{"compound": "Si6C", "space_group": "I-4m2", "system": "Ge substituting for Si (site 4 of 7), 4.17% Ge", "method": "HSE", "density of states within about 0.4 eV of the Fermi level [states/eV per atom]": 0.021}
{"compound": "Zr2TiC3", "space_group": "I4/mmm", "system": "neutral Zr vacancy, 30-atom cell", "method": "HSE", "density of states within about 0.4 eV of the Fermi level [states/eV per atom]": 0.205}
{"compound": "CoHf3Si3", "space_group": "C2/m", "method": "GGA-PBEsol", "density of states within about 0.4 eV of the Fermi level [states/eV per atom]": 0.505}
{"compound": "Cr4V3W", "space_group": "Im-3m", "method": "mBEEF", "density of states within about 0.4 eV of the Fermi level [states/eV per atom]": 0.806}